DFT results

Within HSE06, monoclinic CuMg2GaW4O16 (P2/c) is found to have a total magnetic moment per atom of 0.00 μB per atom.
Within r²SCAN-L, PbPt4Te3 (Pm) is found to have a volume of 24.3 Å³ per atom.
orthorhombic AcPd4Au (Cmmm) was studied in r2SCAN, where its volume equals 19.5 Å³ per atom.
Within the study of adsorption in HSE06 (starting from r²SCAN's structures), a (001)-oriented surface of tetragonal Nb3Cu (P4/nmm) is found to have an E_ad of O using HSE06 of -1.35 eV.
monoclinic CsY3Ga2Te4 (P2/m) was studied in r²SCAN+rVV10, where its total magnetic moment per atom equals 0.00 μB per atom.
rhombohedral Sc3MoO6 (R-3) was studied in r²SCAN+U, where its total magnetic moment per atom equals 0.00 μB per atom.
triclinic Ba5PbBi6O17F (P1) was studied in r2SCAN, where its volume equals 16.9 Å³ per atom.
HfSi2N4 (P-3m1) was studied in r²SCAN+rVV10, where its total magnetic moment per atom equals 0.00 μB per atom.
The (10-1) surface of CaMgTeSe (P21/m) was studied in r²SCAN+rVV10, where its VBM depth below vacuum equals 4.76 eV.
Within r2SCAN, Ni2AlO4 (Fd-3m) is found to have a crystal density of 5.23 g/cm³, an energy above the convex hull of competing phases of 57 meV/atom, a cohesive energy of the solid of 5.33 eV per atom and a total DOS at the Fermi energy of 0.52 per eV per atom.
Pb3Ta2S4 (R-3m) was studied in vdW-DF3-opt2, where its volume equals 22.7 Å³ per atom.
orthorhombic LuCu (Cmcm) was studied in r2SCAN, where its volume equals 19.7 Å³ per atom.
Within r2SCAN, the (112) surface of ZrInAl2 (I4/mmm) is found to have a surface formation energy of 1.22 J m⁻².
tetragonal Ba4LaS5 (I4/m) was studied in r²SCAN+rVV10, where its crystal density equals 4.59 g/cm³, its energy above the convex hull of competing phases equals 32 meV/atom, its cohesive energy of the solid equals 5.26 eV per atom and its total DOS at the Fermi energy equals 0.26 per eV per atom.
Within r²SCAN+U, hexagonal Na2Ni3O7 (P6_3/m) is found to have a volume of 10.7 Å³ per atom.
Within a learned potential, on slabs that it relaxed and DFT didn't, orthorhombic Ti3NbN5 (Cmcm) is found to have an area-weighted surface energy of the Wulff shape (MLIP-relaxed slabs, no DFT relaxation) of 1.42 J m⁻², a surface area share of the dominant form in the equilibrium morphology (slabs relaxed by ML potential, not DFT) of 39 %, a flatness of the Wulff construction from slabs optimized with a machine-learned interatomic potential and not with DFT of 1.23, an equilibrium crystal shape (ECS) elongation from MLFF-relaxed slabs without DFT relaxation of 1.16 and a sphericity Ψ of the Wulff construction from slabs optimized with a machine-learned interatomic potential and not with DFT of 0.80.
Ir11AgSn10Te2 (P-3m1) was studied in r2SCAN, where its formation energy per atom equals -0.21 eV per atom.
orthorhombic Cu2MgHfO4 (Pnnm) was studied in r2SCAN, where its volume equals 12.5 Å³ per atom.
rhombohedral DyAg3Te3 (R-3) was studied in r²SCAN+rVV10, without spin-orbit coupling, over all directions, where its CBM effective mass equals 0.26 mₑ.
orthorhombic gadolinium oxycarbonate (Pnma) was studied in r2SCAN, where its crystal density equals 6.67 g/cm³, its energy above the convex hull of competing phases equals -54 meV/atom and its cohesive energy of the solid equals 6.74 eV per atom.
monoclinic GaSnI4 (C2/m) was studied in r2SCAN, where its bulk modulus B equals 7 GPa.
rhombohedral CsPd2S3 (R-3m) was studied in HSE06 with spin-orbit coupling, where its minimum direct gap minus fundamental gap from HSE06 with spin-orbit coupling equals 0.00 eV and its decrease in the HSE06 bandgap on including SOC equals 0.02 eV.
PtV5F24 (P-1) was studied in r²SCAN+rVV10, where its crystal density equals 4.17 g/cm³, its energy above the convex hull of competing phases equals 41 meV/atom and its cohesive energy of the solid equals 4.58 eV per atom.
Within HSE06, monoclinic MgAuScO3 (P2_1/m) is found to have a calculated bandgap of 2.97 eV.